DFT results

crystal  space group  case  theory  density of states within about 0.4 eV of the Fermi level [states/eV per atom]
Cu5AuSn2  Amm2  Pb substituting for Sn (site 2 of 2), 12.5% Pb  PBE  0.285
TaNbSi2C4  P3m1  -  PBEsol  0.367
Ti-Ta-Nb-Al compound TiTa<sub>2</sub>NbAl<sub>12</sub>  Pmmm, No. 47  Zr<sub>Ta</sub> center, substituted fraction x = 1/4  vdW-DF2  0.282
Pt<sub>2</sub>GeSi  Pm, No. 6  -  vdW-DF-cx  0.258